MnSnBr4 (C2/m) by HSE06 → theoretical Eg (monolayer) 3.27 eV
BiGaAl2Se6 (C2/c) by HSE06 → theoretical Eg (monolayer) 2.77 eV
NpGeI6 (C2/m) by HSE06 → theoretical Eg (monolayer) 1.57 eV
Cd2ICl3 (C2/m) by HSE06 → theoretical Eg (monolayer) 3.90 eV